Calculated properties

- elementary step C2H4* → 2CH2* on the Ru(10-11) surface: r2SCAN+rVV10//rev-vdW-DF2 (remark: not checked against measurements) reaction energy (each species adsorbed separately) -0.40 eV